Calculated properties

| crystal | space group | case | method | average DOS within approximately ±0.4 eV of the Fermi level [states/eV per atom] |
|---|---|---|---|---|
| Mo$_{3}$TaS$_{8}$ | Imm2, No. 44 | under uniaxial strain of +0.5% in the [010] direction | vdW-DF-C09 | 0.231 |